DFT results

DFT-PBEsol gives Ti3La2Li2O10 (I4/mmm) (+0.75% biaxial strain in the (110) plane) a hole eff. mass (directional harmonic avg.) of 1.506 m_0, a strain energy E_s of 0.786 meV per atom and a mean in-plane stress (negative in compression) of 1.795 GPa.
PET-OMat-S+D3(BJ) (machine-learned potential) predicts that Bi3SbTe6 (C2/m) has an enthalpy of formation of -0.20 eV/atom.
DFT-r2SCAN gives TiZr2HfO8 (Amm2) (remark: doubtful) an electron band mass of 2.68 m_0.
DFT-PBEsol predicts that RuTiO4 (P-42_1m) (-1% biaxial strain in the (100) plane) has a cell volume per atom of 10.3 Å^3/atom.
vdW-DF2 gives In5Cl9 (R-3c) (at 1.5 GPa) an electron band mass of 0.67 m_0.
PET-OMAD-S (machine-learned potential) predicts that HgZnSTe (Pmm2) has a cell volume per atom of 26.4 Å^3/atom.
DFT-r2SCAN gives Pa3Sb4 (I-43d) (-1% uniaxial strain along [110]) a ρ of 10.29 g/cm^3, a mean nearest-neighbor separation of 3.110 Å, a smallest first-neighbour distance of antimony of 3.104 Å, a d_max from Sb to its first coordination shell of 3.452 Å and a mean lateral strain ε_lat of 0.302 %.
DFT-PBE predicts that AlGa3PSb3 (Cm) has a computed E_g of 0.00 eV.
DFT-PBEsol predicts that cubic perovskite potassium trifluoromanganate (Pm-3m) (spins alternating (110) planes) has a total magnetic moment per atom of 0.00 μ_B/atom.
rigid-ion Morse (force field) predicts that MgZn5O6 (Cm) (+1.6% biaxial strain in the (001) plane) has a strain energy E_s of 2.947 meV per atom and a mean in-plane stress (negative in compression) of 2.383 GPa.
DFT-PBE predicts that Hg3MgS3Se (Pm) (+2% biaxial strain in the (001) plane) has a cell volume per atom of 27.4 Å^3/atom.
DFT-PBE predicts that an atomically thin sheet of SnPbGeTe4 (remark: doubtful: the average over energy may be far from the value at the Fermi level itself, and can even change the other way) has a DOS within ~0.2 eV of E_F of 0.517 states/eV per atom.